DFT results

Within hybrid DFT (HSE06), an O vacancy in amorphous Sn-Zn oxide (Sn:Zn = 1:2) (mean over 7 sites with 1 Sn + 2 Zn around the O site, Fermi level at the conduction band minimum, against ½O2) (remark: a learned potential made the glass; not checked against measurements) is found to have an E_f (q = +2) of 2.97 eV. The etch step Cl2(g) → Cl (on 1 As) + Cl (on 1 Ga) (Cl2 breaking its Cl-Cl bond) on uncovered In0.5Ga0.5As (110) crystal face (1.46 nm² cell) was studied in r²SCAN+rVV10 (remark: the alloy is an ordered stand-in; charges from the smooth valence density), where its total Bader charge of the gas-derived atoms at the transition state equals -0.68 e and its total QTAIM charge of the gas-derived atoms with the reaction products adsorbed equals -1.08 e. cubic hafnium mononitride (Fm-3m) (in tension along [110], other stresses relaxed) was studied in DFT (r2SCAN), where its ΔV/V0 at 1% tensile strain equals 0.4 %, its ΔV/V0 at 2.5% tensile strain equals 1.1 %, its ΔV/V0 at 5% tensile strain equals 2.2 %, its ΔV/V0 at 7.5% tensile strain equals 3.4 %, its ΔV/V0 at 10% tensile strain equals 4.7 % and its ΔV/V0 at 12.5% tensile strain equals 6.0 %. Within PBEsol ΔSCF on r²SCAN+rVV10 geometries, a C atom (bonded to H, 2 C and Ru; one of 5 alike) of intact adsorbed RuCpEt(CO)2 on clean W(110) (coverage 0.88 per nm²) (remark: not checked against measurements; a charge-transfer final state, so the main line may lie higher) is found to have a core-level C 1s binding-energy shift (relative to C bonded to H, 2 C and Ru in gaseous RuCpEt(CO)2, after adding the adsorbate-free surface's work function) of -0.95 eV. Within DFT (r2SCAN), the Sc_{Zn}–Vac_{Zn} complex in zinc(II) oxide (in the lowest form on its migration path) (remark: a rival form or path lies close; not checked against measurements) is found to have a ΔV_rel (q = -1, EF = EV) of -0.1 Å3 and a relaxation volume for q = -1, EF at the CBM of -1.7 Å3. The Al_{Ga}–Zn_{Ga} complex in beta-gallia (charge 0, spin 1/2, on the Ga site with 4 O at a mean 1.84 Å and the Ga site with 6 O at a mean 2.00 Å, about C1 symmetry, nucleus: Ga with 4 O at 1.81 to 1.91 Å, 1.91 Å from the atom with the most spin) was studied in PBEsol on HSE06 geometries, where its e²qQ/h for ⁶⁹Ga equals 22.3 MHz and its Voronoi spin population of the atom equals -0.004 electrons. an extra In atom in amorphous LaAlO3 (Fermi level at mid-gap) was studied in HSE06 on r²SCAN geometries (remark: not checked against measurements; a learned potential made the glass), where its lowest-energy charge state equals 3 e. An ordered monolayer of the carboxylic acid C13H10O2 (R-COOH → RCOO* + ½ H2, R = biphenyl-4-yl) on clean Al(111) (4.84 molecules per nm², 2 per cell) was studied in rev-vdW-DF2 (remark: not checked against measurements), where its work function of the bare surface equals 4.24 eV. Within r²SCAN on HSE06 geometries, B on Al's site next to C on N's site in wurtzite AlN (P63mc) (charge 0, spin 1/2, about C1 symmetry, nucleus: C with 1 B at 1.65 Å and 3 Al at 2.00 to 2.10 Å, part of the defect and with the most spin) (remark: in a test radical the isotropic part was over 25% off the all-electron value) is found to have a carbon-13 contact hyperfine coupling of 80.5 MHz and a dipolar ¹³C hyperfine coupling constant T (A∥ = a_iso + 2T) of 56.4 MHz. Within r²SCAN ΔSCF on r²SCAN+rVV10 geometries, a surface Al atom (bonded to 3 O, and to Cl of the adsorbate; 0.3 Å below the adsorbate-free surface's top heavy atom) beside intact adsorbed SiH2Cl2 on bare a-Al2O3 (coverage 0.90 per nm²) (remark: its lab check passed, but had no case like this; one small patch, and a learned potential made the glass; at best metastable, as a reacted form is lower) is found to have an Al 2p3/2 BE shift from the substrate signal of -0.32 eV, an Al 2p3/2 BE shift from the substrate line (initial-state part only) of -0.59 eV and a ΔBE_final(Al 2p3/2) vs. substrate peak of 0.27 eV. Within r²SCAN+rVV10, wz-Zn0.67Mg0.33O with a cation-site Be concentration of 4.17% (stress-free, one quasi-random Zn30Mg16Be2O48 cell) (remark: this method missed its lab check) is found to have a high-frequency dielectric constant perpendicular to the c axis of 3.61 and an ion-clamped dielectric constant parallel to c of 3.67. [NbO(C2H3O2)(C2H4O2)(OH)2(H2O)]⁰(aq) (octahedral, singlet, ligand bound by 2 carboxyl O, protonated at carboxyl O; ligand, in any protonation state: acetate) was studied in B3LYP-D4/C-PCM with 12 explicit outer waters, where its Nb–O(ligand carboxyl) bond distance (mean) equals 2.237 angstrom, its mean Nb=O distance equals 1.738 angstrom, its mean Nb–O(hydroxo) distance equals 1.933 angstrom, its mean bond length ⟨Nb–Ow⟩ equals 2.209 angstrom, its total number of HBs donated to the outer solvating waters equals 3 and its total number of HBs accepted from the outer solvating waters equals 4.